MACE-MPA-0 (machine-learned potential) gives hexagonal indium vanadium nickel selenide (In3VNi2Se6) [P-62m, no. 189] (remark: doubtful: the cell and its end members may not have kept one structure) an enthalpy of mixing ΔH_mix from the P-6m2 end members InVSe2 and InNiSe2 of 0.805 meV atom⁻¹.